Calculated properties

We ran LDA on r2SCAN+rVV10 geometries on a freestanding (001)-oriented HfO₂ thin film 6 cation layers thick, cut from the ferroelectric orthorhombic Pca2_1 phase (polar axis along c, uptake of 1 HCl per face per 26 Å² cell, face polarity as cut) (remark: not checked against measurements; the film left that phase as it relaxed, and what it became depends on the search) and found that its surface excess energy per unit area relative to the parent crystal and gaseous HCl at 0 K, averaged over both sides is 0.328 J/m^2 and its ΔE vs. bulk m-phase (P21/c) and free HCl at 0 K is 138.0 meV per cation.

We ran r2SCAN on r2SCAN+rVV10 geometries on a freestanding (111)-oriented Hf₀.₅Zr₀.₅O₂ thin film 5 cation layers thick, cut from the ferroelectric orthorhombic Pca2_1 phase (polar axis c, Hf and Zr in alternate planes, at -3% biaxial strain, bare, faces named by its polarization as cut) (remark: not checked against measurements; the film left that phase as it relaxed, and what it became depends on the search) and found that its (E_slab − N·E_bulk)/(2A), with E_bulk at the same strain as the slab is 1.092 J/m^2, its ΔE vs. unstrained bulk m-phase (P21/c) is 439.9 meV per cation and its vacuum-level shift on going from the negatively to the positively polarised face is 0.37 eV.

We ran r2SCAN+rVV10 on a freestanding (011)-oriented ZrO₂ thin film 8 cation layers thick, cut from the ferroelectric orthorhombic Pca2_1 phase (polar direction c, surface excess of 3 O per 38 Å² on each side, as peroxo species) (remark: not checked against measurements; includes the effect of the field from its faces' net charge) and found that its surface excess energy per unit area relative to the parent crystal and gaseous O₂ at 0 K, averaged over both sides is 2.383 J/m^2 and its ΔE vs. bulk m-phase (P21/c) and free O₂ at 0 K is 738.2 meV per cation.

We ran r2SCAN on r2SCAN+rVV10 geometries on an isolated AlN(0001) slab of 2 cation planes built from the P6_3mc wurtzite phase (2×2 cell, with 3 × (OH⁻ added on the positive face and H⁺ added on the negative face) per 33 Å² cell, faces named by its polarization as cut) (remark: not checked against measurements; the film left that phase as it relaxed, and what it became depends on the search; the phase may yet survive in DFT) and found that its surface excess energy per unit area relative to the parent crystal and gaseous H₂O at 0 K, averaged over both sides is -0.254 J/m^2 and its relative energy (bulk P63mc wurtzite plus free H₂O at 0 K set to zero) is -132.1 meV per cation.